According to DFT (r2SCAN), InPd2Te (P21/c, no. 14) has a field gradient Vzz (In) of 8.90 ×10²¹ V/m², a field gradient's asymmetry (In) of 0.25, a quadrupole coupling size (In) of 166 MHz, a highest NQR line (In) of 27.6 MHz, a field gradient Vzz (Te) of 15.7 ×10²¹ V/m² and a field gradient's asymmetry (Te) of 0.25.